Simulation summary

[r2SCAN+rVV10] clean a-InGaZnO₄, etch step (*Cl)(*O)2ZnCl → the surface without it + ZnCl2(g) (ZnCl2 leaving; once the site has reacted with 2 HCl), lateral cell area of 1.16 nm² (remark: one patch of a glass that a learned potential made; the saddle covers only part of the step): change in zero-point energy from initial state to transition state = 0.00 eV
[r2SCAN+rVV10] β-ZrF₄ (100) facet, ligand transfer F* + Si(CH3)4 → CH3* + SiF(CH3)3, which hands CH3 to a top Zr atom (originally bonded to 6 F), lateral cell area of 1.54 nm²: ΔZPE of activation from the adsorbed state = 0.00 eV, zero-point vibrational energy correction to the TS energy, with separated reactants as the zero of energy = 0.00 eV, zero-point energy correction to the pre-reaction adsorption energy = 0 eV, difference in zero-point vibrational energy between the separated products and the separated reactants = -0.05 eV
[r2SCAN+rVV10] clean CoO(100) surface, ligand transfer O* + SF4 → O-SF3* + F*, which hands F to a top Co atom (originally bonded to 5 O), lateral cell area of 1.42 nm² (remark: a surface atom is also pulled from its site): ΔZPE of activation from the adsorbed state = 0.00 eV, zero-point energy correction to the pre-reaction adsorption energy = 0 eV
[r2SCAN+rVV10] H-Si(110) surface with each top Si atom singly terminated, etch step (*Si)(*SiH)SiCl2 + Cl2(g) → (*SiH)SiCl3 + *SiCl (Cl2 breaking the Si-Si back bond; once the site has reacted with 1 HCl), periodic slab with a lateral area of 1.25 nm²: ZPE correction to Ea (adsorbed state → TS) = 0.00 eV, change in zero-point energy from the separated reactants to the transition state = 0.01 eV, ZPE correction to E_ads (before reaction) = 0.01 eV, ΔZPE_rxn (separated reactants → product) = 0.06 eV
[r2SCAN+rVV10] W(110) with its terrace covered by 0.9 F per nm², etch step *WF2 + *F → WF3(g) (the W is an adatom, and takes F from the terrace), lateral cell area of 1.13 nm²: change in zero-point energy from initial state to transition state = 0.00 eV
[r2SCAN+rVV10] m-HfO₂(-111) fluorinated to 18.3 F per nm², ligand transfer F* + AlCl(CH3)2 → CH3* + AlFCl(CH3), which hands CH3 to a top Hf atom (originally bonded to 5 F and 3 O; already with 2 CH3 in place of as many F), lateral cell area of 1.31 nm² (remark: the starting surface has a lower form; the surface is metastable, as it has a lower form): ΔZPE of activation from the adsorbed state = 0.02 eV, zero-point vibrational energy correction to the TS energy, with separated reactants as the zero of energy = 0.07 eV, zero-point energy correction to the pre-reaction adsorption energy = 0.05 eV
[r2SCAN+rVV10] Ge₀.₈₇₅Sn₀.₁₂₅ (001) 2x1, clean, fully strained to Ge, in-plane strain −1.9%, reaction SiH4(g) → SiH3* + H* (dissociative adsorption) at the two atoms of one dimer (bare Ge and bare Ge), 2.56 nm² slab cell (remark: one random arrangement of the alloy): zero-point vibrational energy (ZPVE) correction to the barrier height, measured from the adsorbed state = -0.04 eV, ZPE correction to the apparent activation barrier, measured from the separated reactants = -0.01 eV, ΔZPE_ads before reaction = 0.03 eV, change in zero-point energy from the separated reactants to the product = 0.04 eV
[r2SCAN+rVV10] bare AlN(10-10), etch step Br2(g) → Br (on 1 Al and 1 N) + Br (on 1 Al) (Br2 breaking its Br-Br bond), 0.93 nm² cell: ZPE correction to Ea (adsorbed state → TS) = -0.02 eV, change in zero-point energy from the separated reactants to the transition state = 0.00 eV, ZPE correction to E_ads (before reaction) = 0.01 eV, ΔZPE_rxn (separated reactants → product) = -0.01 eV
[r2SCAN+rVV10] Br-terminated Ge(100)-(2×1) (one Br per dimer atom), etch step (*Ge)2(*GeBr)GeBr + HBr(g) → (*Ge)(*GeBr)GeBr2 + *GeH (HBr breaking the Ge-Ge back bond), periodic slab with a lateral area of 1.28 nm²: ZPE correction to Ea (adsorbed state → TS) = -0.05 eV, change in zero-point energy from the separated reactants to the transition state = -0.03 eV, ZPE correction to E_ads (before reaction) = 0.02 eV, ΔZPE_rxn (separated reactants → product) = 0.05 eV
[r2SCAN+rVV10] hydroxylated bixbyite In₂O₃(111) with 3.4 bridging OH/nm², reaction OH* + MeSO3H → O3SMe* + H2O (surface group's replacement), 1.78 nm² slab cell (remark: the saddle covers only a later part of the step): ZPE correction to the activation barrier, measured from the start of the path = -0.03 eV, ZPE correction to the apparent activation barrier, measured from the separated reactants = 0.02 eV
[r2SCAN+rVV10] (100) surface of Si₀.₅Ge₀.₅ in the 2×1 reconstruction with one H at each end of every dimer, etch step (*Ge)2(*GeH)Si(OH) + H2O(g) + H2O(g) → (*Ge)2Si(OH)2 + *GeH2 + H2O(g) (H2O breaking the Si-Ge dimer bond, with a second H2O as the proton's relay), Si center, neighbors before reaction O (1.66 Å), Ge (2.39 Å), Ge (2.39 Å) and Ge (2.46 Å), scission of the 2.46 Å bond, 1.22 nm² cell (remark: one random arrangement of the alloy): ZPE correction to Ea (adsorbed state → TS) = -0.06 eV, change in zero-point energy from the separated reactants to the transition state = 0.13 eV, ZPE contribution to E_coads of both molecules before reaction = 0.20 eV, vibrational zero-point energy of the separated products relative to that of the separated reactants = 0.00 eV
[r2SCAN+rVV10] H-covered GaP(001)-2×2, reaction SiH4(g) + H* → SiH3* + H2(g) (exchange with a surface group; the molecule's H atom bonds to the surface group's H atom, and the rest of the molecule stays on the surface) at a surface P atom, one H on each dimer, 1.18 nm² cell: zero-point vibrational energy (ZPVE) correction to the barrier height, measured from the adsorbed state = -0.07 eV, ZPE correction to the apparent activation barrier, measured from the separated reactants = -0.03 eV, ΔZPE_ads before reaction = 0.04 eV, zero-point vibrational contribution to the energy of reaction, from isolated reactants to isolated products = -0.12 eV
[r2SCAN+rVV10] OH-terminated α-cristobalite SiO₂(101), 4.9 single SiOH/nm², reaction O-Ru(EtCp)* + H2O + H2O → O-Ru(OH)* + EtCpH + H2O (co-reactant's ligand exchange; following O-H* + Ru(EtCp)(dmpd) → O-Ru(EtCp)* + Hdmpd; the grafted Ru is bonded to one O and one OH of the surface; dmpd = 2,4-dimethylpentadienyl), 1.63 nm² slab cell: zero-point vibrational energy (ZPVE) correction to the barrier height, measured from the adsorbed state = -0.19 eV, ZPE correction to the apparent activation barrier, measured from the separated reactants = 0.06 eV, zero-point correction to the co-adsorption energy of both molecules before reaction = 0.25 eV
[r2SCAN+rVV10] H-covered 4H-SiC(000-1), reaction AlCH3(g) + H* → AlH(CH3)* (insertion in a surface bond) at a surface C atom, 0.98 nm² cell: zero-point vibrational energy (ZPVE) correction to the barrier height, measured from the adsorbed state = -0.08 eV, ZPE correction to the apparent activation barrier, measured from the separated reactants = -0.06 eV, ΔZPE_ads before reaction = 0.02 eV, change in zero-point energy from the separated reactants to the product = 0.00 eV
[r2SCAN+rVV10] β-Si3N4(0001) with 6.0 OH and 6.0 NH per nm², etch step (*N)2(*NH)Si(OH) + H2O(g) → (*N)2Si(OH)2···*NH2 (H2O adding across the Si-N back bond (to *NH)), 1.50 nm² cell (remark: the surface is metastable, as it has a lower form): ZPE correction to Ea (adsorbed state → TS) = -0.04 eV, change in zero-point energy from the separated reactants to the transition state = 0.06 eV, ZPE correction to E_ads (before reaction) = 0.1 eV, ΔZPE_rxn (separated reactants → product) = 0.16 eV
[r2SCAN+rVV10] HfF4(100) with one added HfF4 unit, ligand transfer F* + Si(CH3)4 → CH3* + SiF(CH3)3, which hands CH3 to the added Hf atom (originally bonded to 6 F), 1.52 nm² cell: ΔZPE of activation from the adsorbed state = -0.04 eV, zero-point vibrational energy correction to the TS energy, with separated reactants as the zero of energy = -0.01 eV, zero-point energy correction to the pre-reaction adsorption energy = 0.04 eV, difference in zero-point vibrational energy between the separated products and the separated reactants = -0.04 eV
[r2SCAN+rVV10] fluorinated (10-10)-oriented wurtzite ZnO, fluorine areal density 11.9×10¹⁴ cm⁻², ligand transfer F* + AlCl3 → Cl* + AlFCl2, which hands Cl to a top Zn atom (originally bonded to 4 F and 1 O), lateral cell area of 1.34 nm² (remark: other bonds change too; the surface is metastable, as it has a lower form): zero-point correction to the activation barrier (from an intermediate) = 0.02 eV, zero-point vibrational energy correction to the TS energy, with separated reactants as the zero of energy = 0.05 eV, difference in zero-point vibrational energy between the separated products and the separated reactants = 0.00 eV
[r2SCAN+rVV10] free sheet of graphene, etch step ClF3(g) → ClF2 (near the surface, with no covalent bond to it) + F (on 1 C), where the ClF2 is held as an anion (ClF3 breaking its Cl-F bond), lateral cell area of 1.30 nm²: ZPE correction to the activation energy (from the start of the reaction path) = -0.03 eV, zero-point vibrational energy correction to the TS energy, with separated reactants as the zero of energy = -0.07 eV, ΔE_ZPE for the reaction, from isolated reactants to product = -0.02 eV
[r2SCAN+rVV10] clean α-MoO₃(010), ligand transfer O* + SiF4 → O-SiF3* + F*, which hands F to a top Mo atom (originally bonded to 6 O), lateral cell area of 1.29 nm² (remark: the slab may be too thin): ΔZPE of activation from the adsorbed state = 0.00 eV, zero-point vibrational energy correction to the TS energy, with separated reactants as the zero of energy = 0.02 eV, zero-point energy correction to the pre-reaction adsorption energy = 0.02 eV, ΔE_ZPE for the reaction, from isolated reactants to product = 0.04 eV
[r2SCAN+rVV10] H-terminated GaN(000-1), reaction H(g) + H* → H2(g) (abstraction by a radical) at a surface N atom, θ_H = 0.75 ML, cell area 1.05 nm²: zero-point vibrational energy (ZPVE) correction to the barrier height, measured from the adsorbed state = -0.07 eV, ZPE correction to the apparent activation barrier, measured from the separated reactants = -0.05 eV, ΔZPE_ads before reaction = 0.02 eV, zero-point vibrational contribution to the energy of reaction, from isolated reactants to isolated products = -0.05 eV
[r2SCAN+rVV10] bare Si(001)-2×1 surface, reaction Sb (adatom) + Si (top layer) → Sb (top layer) + Si (adatom) (an adatom's exchange into the top layer), 2.36 nm² slab cell (remark: a bare dimer is flat rather than buckled in some state; its electronic state is in doubt; other bonds change too): change in activation barrier due to zero-point energy = -0.04 eV
[r2SCAN+rVV10] strained Si₀.₇₅Ge₀.₂₅(001)-(2×1):H, lattice-matched in plane to Si (−1.0%), with the reaction site excluded from the H coverage, reaction SiHCl3(g) → SiHCl2* + Cl* (dissociative adsorption) at the two atoms of one dimer (bare Si and bare Si), 2.36 nm² slab cell (remark: one random arrangement of the alloy): zero-point vibrational energy (ZPVE) correction to the barrier height, measured from the adsorbed state = -0.01 eV, ZPE correction to the apparent activation barrier, measured from the separated reactants = 0.00 eV, ΔZPE_ads before reaction = 0.01 eV, change in zero-point energy from the separated reactants to the product = 0.02 eV
[r2SCAN+rVV10] CoCl2(10-14), ligand transfer Cl* + HCOOH → HCOO* + HCl, which hands HCOO to a top Co atom (originally bonded to 5 Cl), 1.49 nm² cell: ΔZPE of activation from the adsorbed state = -0.12 eV, zero-point vibrational energy correction to the TS energy, with separated reactants as the zero of energy = -0.07 eV, zero-point energy correction to the pre-reaction adsorption energy = 0.05 eV, difference in zero-point vibrational energy between the separated products and the separated reactants = -0.11 eV
[r2SCAN+rVV10] hydroxylated monoclinic ZrO₂(001) with 7.5×10¹⁴ cm⁻² bridging OH groups, reaction O-H* + ZrCp(NMe2)3 → O-Zr(C5H5)(NMe2)2* + HNMe2 (first ligand exchange), 1.07 nm² slab cell: zero-point vibrational energy (ZPVE) correction to the barrier height, measured from the adsorbed state = -0.08 eV, ZPE correction to the apparent activation barrier, measured from the separated reactants = -0.04 eV, ΔZPE_ads before reaction = 0.05 eV, zero-point vibrational contribution to the energy of reaction, from isolated reactants to isolated products = 0.02 eV
[r2SCAN+rVV10] GaF3(01-12) at its sixfold site, ligand transfer F* + AlCl(CH3)2 → Cl* + AlF(CH3)2, which hands Cl to a top Ga atom (originally bonded to 6 F), 2.01 nm² cell: ZPE correction to the activation energy (from the start of the reaction path) = -0.01 eV, zero-point vibrational energy correction to the TS energy, with separated reactants as the zero of energy = 0.06 eV, zero-point energy correction to the pre-reaction adsorption energy = 0.05 eV, difference in zero-point vibrational energy between the separated products and the separated reactants = -0.01 eV
[r2SCAN+rVV10] Re(0001) with its terrace covered by 1.0 F per nm², etch step *Re + *F → ReF(g) (the Re is an adatom, and takes F from the terrace), lateral cell area of 1.05 nm²: change in zero-point energy from initial state to transition state = -0.01 eV
[r2SCAN+rVV10] YF₃(010), ligand transfer F* + Hhfac → hfac* + HF, which hands hfac to a top Y atom (originally bonded to 8 F), lateral cell area of 1.66 nm²: ΔZPE of activation from the adsorbed state = -0.06 eV, zero-point vibrational energy correction to the TS energy, with separated reactants as the zero of energy = -0.03 eV, zero-point energy correction to the pre-reaction adsorption energy = 0.03 eV
[r2SCAN+rVV10] TiN(111), with a full layer of O in the places of the next N, and H on one O in three, etch step *Ti + *OH + HF(g) → *Ti-F + H2O(g) (HF turning OH into H2O), lateral cell area of 0.93 nm²: ΔZPE of activation from the adsorbed state = 0.00 eV, zero-point vibrational energy correction to the TS energy, with separated reactants as the zero of energy = 0.08 eV, zero-point energy correction to the pre-reaction adsorption energy = 0.08 eV, difference in zero-point vibrational energy between the separated products and the separated reactants = 0.01 eV